optB88-vdW//rev-vdW-DF2 gives MoI* dissociation to Mo* and I* on the Mo(111) surface (remark: this method puts whole depositions too far uphill) a ΔrE for separately adsorbed species of -0.14 eV.
optB88-vdW//rev-vdW-DF2 predicts that the reaction Ru(Me-amd)2(CO)2* → Ru(CH3NC(CH2)NCH3)(Me-amd)(CO)2* + H* on Ru(10-11) (Me-amd: N,N'-dimethylacetamidinate) (remark: this method puts whole depositions too far uphill) has a ΔrE for separately adsorbed species of -0.32 eV.
HSE06-D3(BJ)//r2SCAN+rVV10 with a ωB97M-V cluster correction gives the etch step (*Si)SiCl3 + *Si-Cl → *Si-*Si + SiCl4(g), where the two that stay were already bonded before the step (SiCl4 leaving, with a neighbour's Cl; once the site has reacted with 2 HCl) on Si(100)-(2×1), with one Cl on each dimer atom (1.18 nm² cell) (remark: r2SCAN+rVV10 missed its lab check on desorption; includes the strain of a crowded layer) a reaction energy to the separated products of 1.26 eV and an E_des(product) of 0.47 eV.
ωB97M-V//r2SCAN+rVV10 gives the reaction O-H* + Ru(EtCp)(dmpd) → O-Ru(dmpd)* + EtCpH (Ru(EtCp)(dmpd) = (2,4-dimethylpentadienyl)(ethylcyclopentadienyl)ruthenium) on methylated amorphous SiO2 (a model of SiOCH), with 2.8 Si-CH3 and 1.4 OH per nm² (1.45 nm² cell) (remark: not checked against measurements; one patch of a glass that a learned potential made; the slab may have a lower form) a final-state energy with products adsorbed, relative to reactants at infinite separation of 0.49 eV, a ΔE, separated reactants → separated products of 1.97 eV and an energy of desorption of the volatile product of 1.48 eV.